Calculated properties

compound & symmetry & system & method & remark & result \\
\hline
amorphous SiO2 with 4.1 OH per nm² & - & reaction O-H* + WCl5 → O-WCl4* + HCl at a full inhibitor layer of acetic acid (bound by AcOH + OH* → C2H3O2* + H2O; 3.4 per nm²), 1.45 nm² cell, gas at 10 Pa & transition-state theory on optB88-vdW//r2SCAN+rVV10 & not checked against measurements; one patch of a glass that a learned potential made; the slab has a lower form; with estimated vibrations & log10(net TOF / s⁻¹) at 250 °C, without competing reactions -12.9; log10(net TOF / s⁻¹) at 400 °C, without competing reactions -10.1; log10(net TOF / s⁻¹) at 550 °C, without competing reactions -8.2 \\
H2S adsorbed on β-Si3N4(0001) with 6.0 Cl and 6.0 NH per nm² & - & coverage 0.67 per nm², intact & ωB97M-V//r2SCAN+rVV10 & not checked against measurements & adsorbate binding energy E_b (more negative = stronger binding) -0.17 eV \\
the gas-phase dissociative electron attachment e⁻ + GaMe2(iPr) → GaMe2⁻ + iPr & - & - & CCSD(T)//ωB97X-D3(BJ) & not checked against measurements & thermochemical reaction threshold ΔE(0 K) 1.87 eV \\
CF4 on an unpassivated Si(100) wafer surface, p(2×2) with buckled dimers & - & molecularly adsorbed at 0.85 per nm² & HSE06-D3//r2SCAN+rVV10 & the same calculation in r2SCAN+rVV10 missed its lab check & adsorbate binding energy E_b (more negative = stronger binding) -0.18 eV \\
Al3Zr & I4/mmm, tetragonal & substitutional H (H_Al) in the off-centre configuration, Al site (4c) in the ZrAl3-type structure & LAK + defect scattering theory & not checked against measurements & average residual resistivity per at.% over crystal directions, dilute limit 13.4 μΩ cm per at.% \\
atomic phosphorus adsorbed on Al-terminated RuAl(100) & - & - & r2SCAN+rVV10//rev-vdW-DF2 & the same calculation in rev-vdW-DF2 missed its lab check & formation energy relative to PH3(g) and H2(g) -1.30 eV \\
Si dangling bond back-bonded to three N atoms near the interface of Si3N4 on the polar faces of GaN & - & 1.0 Å into the amorphous Si3N4 from interface 2, the N face, (000-1), of GaN against Si3N4, total charge +1, reaction: Si-H + H on an anion → bare Si + H2 & r2SCAN & one path at one site in one model; the bonds that change differ from those named; not checked against measurements & activation energy of the forward reaction 1.87 eV; reverse activation energy 0.37 eV; ΔE = E_final − E_initial 1.50 eV \\
hydroxylated monoclinic ZrO2(-111), with 4.5 bridging OH per nm² & - & band of the symmetric Si-C stretch of CH3 bonded to Si (one mode per cell) at the reacting site after the step O-H* + SiMe3(NMe2) → O-SiMe3* + HNMe2, 1.3 nm² cell & PBEsol & the product may have lower forms & mean bond distance of the stretching bonds 1.872 angstrom \\